- CdLaO₃Rb (P2₁/m): DFT-r2SCAN atomic volume 19.9 Å³ per atom
- Cu₂NV₃ (P4₁32): DFT-r2SCAN ωp 2.31 eV, Fermi velocity vF (rms) 1.62 ×10⁵ m/s, resistivity–mean free path product (ρλ) 16.1 ×10⁻¹⁶ Ω m²
- HfTeO5 (C2/c): DFT-r2SCAN compression modulus 211 GPa
- C₁₄H₈Ag₂N₈ (P1̄): r²SCAN+rVV10 hole effective mass at 2° from the a axis 1.4 m₀, effective hole mass along a direction tilted 5° from the normal to the a–b plane 5.1 m₀, effective hole mass at 3 degrees from the direction perpendicular to the a–c plane 45 m₀
- Cu₅MgO₈ (F4̄3m): DFT-r2SCAN atomic volume 10.1 Å³ per atom
- B₂Nb₂Ru (P4/mbm): DFT-r2SCAN average Nb Bader charge 1.38 e, average Ru Bader charge -0.65 e, average B Bader charge -1.05 e
- Cu2CoO3 (Pmmn): r²SCAN+U shear modulus of elasticity 49.3 GPa, elastic modulus (E) 129 GPa, Poisson's ratio σ 0.31, density ρ 6.39 g/cm³, B 98.3 GPa, universal elastic anisotropy index 1.4
- BBr₄Rb (Cmcm): r²SCAN+rVV10 electron DOS effective mass 0.80 m₀, conduction-band effective DOS at 300 K 1.8e+19 cm^-3, ΔE to next CB 0.34 eV, hole effective mass mp* 6.5 m₀, valence band DOS mass 9.4 m₀, valence-band effective DOS at 300 K 7.2e+20 cm^-3